Simulation summary

Crystal	Case	Theory	Remark	Result
S at the Σ5 (210)[001] symmetric tilt grain boundary in bcc Mo	one solute atom per 0.89 nm²	DFT-PBEsol	the same calculation in r2SCAN missed its lab check	segregation energy at the most stable site, relative to a substitutional site in bulk Mo (negative = favorable segregation) -2.45 eV
Ge at the Mo(001)/TiN(001) coincidence interface	solute occupying the most open Mo site, one per 0.79 nm², surface cells matched 8:9, rotated by 45°, TiN strained -0.7% and -0.7%	DFT-r2SCAN	not checked against measurements; an idealized interface, with no sites tried inside the TiN	dopant or impurity segregation energy, bulk Mo substitutional site as zero (negative if trapped) 0.78 eV